{"compound": "monoclinic LaNbS4", "space_group": "P2/c", "method": "PBEsol", "remark": "doubtful", "static dielectric constant κ": 23.2}
{"compound": "orthorhombic MgZn3S3Se", "space_group": "Amm2", "method": "r2SCAN", "static dielectric constant κ": 8.2}